FeTaO4 in P2/c, (010) surface
functional: DFT-r2SCAN
E_surf: 0.86 J/m^2

Li2ZnSe2 in P42/nmc, (103) surface
functional: r²SCAN+rVV10
E_surf: 0.43 J/m^2

Ta4C3(10-14) in R3m, #160
functional: DFT-r2SCAN
E_surf: 2.75 J/m^2

half-Heusler TaFeSb(1 1 0), without spin polarization
functional: r²SCAN+rVV10
E_surf: 2.53 J/m^2

orthorhombic MgSiN2(1 0 0)
functional: DFT (LDA)
E_surf: 2.20 J/m^2

Ir2SnSb4Te(0 0 1) in Pnnm, #58
functional: DFT-r2SCAN
remark: may be polar
E_surf: 1.00 J/m^2

sulvanite-type Cu3TaTe4(1 1 0)
functional: DFT-r2SCAN
E_surf: 0.53 J/m^2

Cd3ZnTe4(3 1 0) in P-43m, #215
functional: DFT-r2SCAN
remark: perhaps lowered by a distortion
E_surf: 0.37 J/m^2

LiBaSrMg2AlN4(1 0 0) in P21/m, #11
functional: DFT-r2SCAN
remark: may be polar
E_surf: 1.36 J/m^2

Cd4GeS6(1 0 0) in Cc, #9
functional: DFT-r2SCAN
E_surf: 0.41 J/m^2

Mg3Hf2Ta2N8(0 0 1) in C2/m, #12
functional: DFT-r2SCAN
E_surf: 2.34 J/m^2

Zr3WReOsSi3(0 0 1) in Pm, #6
functional: DFT-r2SCAN
E_surf: 2.83 J/m^2

Ba4Nd2Cu5TaO14(1 0 0) in P4/mbm, #127
functional: DFT-r2SCAN
E_surf: 1.19 J/m^2

AgTiO2F(1 2 1) in Ima2, #46
functional: DFT-r2SCAN
E_surf: 0.74 J/m^2

MoTe2(0001) in P-62c, #190
functional: r²SCAN+D4
E_surf: 0.13 J/m^2

wurtzite-derived CdSnN2(1 0 0)
functional: DFT-r2SCAN
E_surf: 1.43 J/m^2